Ge1 Mg4 Si3 Sr4 [Pm, #6]
functional: DFT (LDA)
SrMgSi–SrMgGe mixing energy (Pnma endmembers as reference): -0.006 meV per atom